Calculated properties

Calculations on a surface Zn atom (bonded to 3 O, and to Cl of the adsorbate; 1.7 Å below the adsorbate-free surface's top heavy atom) beside intact adsorbed Si2Cl6 on clean a-InGaZnO₄ slab (surface coverage 0.86 nm⁻²) with r²SCAN ΔSCF on r²SCAN+rVV10 geometries (remark: its lab check passed, but had no case like this; one small patch, and a learned potential made the glass; its calibration, in a metal, may not carry over; at best metastable, as a reacted form is lower) yield a Zn 2p3/2 core-electron binding energy (CEBE) from the adsorbate-free substrate's vacuum level on a scale anchored to one measured line of 1027.63 eV.